Computed values

Compound; Symmetry; System; Method; Remark; Result
NbMo4Si; Amm2, orthorhombic; uniaxially strained by +2% along [001]; r²SCAN+SOC; -; "mean density of states in a window of roughly ±0.2 eV centred on EF 0.783 states/eV per atom; strain energy Es 4.364 meV/atom; uniaxial stress σ (positive in tension) 4.582 GPa"
AgPtAs; F-43m; -; SCAN; -; "mean density of states in a window of roughly ±0.2 eV centred on EF 0.446 states/eV per atom; ⟨vF⟩ 7.520 10⁵ m/s"
Sn3Se4TeS; Cm; -; r²SCAN+rVV10; without LO-TO splitting; ω_max(Γ) 284 cm⁻¹
Cd3SSeTe; Cm; -; Stillinger-Weber (force field); without LO-TO splitting; ω_max(Γ) 354 cm⁻¹
AgZn2AlSe3S; Cm, monoclinic; -; r2SCAN; -; "density ρ 4.870 g/cm^3; average nearest-neighbor distance ⟨dNN⟩ 2.369 Å; cell length a 8.139 Å; lattice parameter b 8.102 Å; c-axis length 6.822 Å; lattice angle β of the conventional cell 125.9 °"
CdSiF6; R-3, rhombohedral; under biaxial strain of -2% in the (10-10) plane; HSE06; -; computed energy gap 7.49 eV
TiPt2Se6; P-3m1, trigonal; external pressure of 8 GPa; r²SCAN+rVV10; -; mean density of states in a window of roughly ±0.2 eV centred on EF 0.248 states/eV per atom
Ni2CuIn3; P-3m1, trigonal; -; mBEEF; -; volume 15.5 Å^3/atom